compound, case, method, remark, "log10 of the probability of reaction per impinging gas molecule at 300 °C, provided the layer does not block it"
the reaction Si3H8* → SiH3SiHSiH3* + H* on Si-terminated Mo3Si(110) precovered with 5.9 I per nm², 1.35 nm² cell, harmonic transition-state theory on optB88-vdW//rev-vdW-DF2, "the same calculation in rev-vdW-DF2 missed its lab check on clean surfaces' barriers; the layer rearranges into a higher form than its reference, and a lower one may exist", -13.0
reaction TiBr4* → TiBr3* + Br* on Al-terminated γ-TiAl(110) precovered with 3.7 CH3CH(CH2)CH3 per nm², lateral cell area: 1.37 nm², harmonic transition-state theory on r²SCAN+rVV10//rev-vdW-DF2, "the same calculation in rev-vdW-DF2 missed its lab check on clean surfaces' barriers; the surface itself rearranges; the layer rearranges into a higher form than its reference, and a lower one may exist; may include a further rebuilding of the surface; getting through the layer probably has a higher barrier; no saddle, as the path falls straight to the products; the slab's lower magnetic state isn't used; may be too fast, as any rise to the separated fragments isn't counted", -1.9
the reaction RhCl(PF3)2* → RhCl(PF3)* + PF3* on Rh(211) precovered with 7.9 CH3 per nm², 1.78 nm² cell, harmonic transition-state theory on RPBE//rev-vdW-DF2, "the layer rearranges into a higher form than its reference, and a lower one may exist; the search may have missed a lower arrangement of the layer; only an estimate, as no saddle converged; may be too fast, as any rise to the separated fragments isn't counted", -31.2
reaction MoHCp(CO)3* → MoHCp(CO)2* + CO* on Mo(110) precovered with 11.4 O per nm², lateral cell area: 1.75 nm², harmonic transition-state theory on r²SCAN+rVV10//rev-vdW-DF2, "the same calculation in rev-vdW-DF2 missed its lab check on clean surfaces' barriers; the layer has a lower arrangement that the search missed; may be too fast, as any rise to the separated fragments isn't counted", 0.0
the reaction SiH3Cl* → SiH2Cl* + H* on Si-terminated C54-TiSi2(111) precovered with 4.4 CH3CH(CH3)O per nm², 1.36 nm² cell, harmonic transition-state theory on RPBE//rev-vdW-DF2, "the layer has a lower arrangement that the search missed; the surface itself rearranges; counts from the reactant's rearranged layer; the top may be too high, as its layer is in a higher form than the reactant's; the search may have missed a lower arrangement of the layer; any barrier to entering the layer is left out", -18.3
the reaction Ir(C2H4)2(Cp)* → Ir(C2H4)2* + (Cp)* on Ir(111) precovered with 1.9 (Cp) per nm², 1.61 nm² cell, harmonic transition-state theory on optB88-vdW//rev-vdW-DF2, "the same calculation in rev-vdW-DF2 missed its lab check on clean surfaces' barriers; the layer has a lower arrangement that the search missed; the path may rise further; any barrier to entering the layer is left out; only an estimate, as no saddle converged; may be too fast, as any rise to the separated fragments isn't counted", -2.7
"HCOOH* → HCOO* + H*, Ru(0001), 1.9 chd nm⁻² precoverage", "1.59 nm² cell, chd: 1,3-cyclohexadiene", harmonic transition-state theory on RPBE//rev-vdW-DF2, any barrier to entering the layer is left out, -5.5
the reaction SiH2Cl2* → SiHCl2* + H* on Ni/Si-terminated NiSi(111) precovered with 1.9 Me-amd per nm², "1.54 nm² cell, Me-amd: N,N'-dimethylacetamidinate", harmonic transition-state theory on r²SCAN+rVV10//rev-vdW-DF2, "the same calculation in rev-vdW-DF2 missed its lab check on clean surfaces' barriers; the barrier may be too high, as the path starts above the reactants' lowest state; the layer rearranges into a higher form than its reference, and a lower one may exist; the search may have missed a lower arrangement of the layer; the saddle is mainly another motion than the bond's breaking", -3.4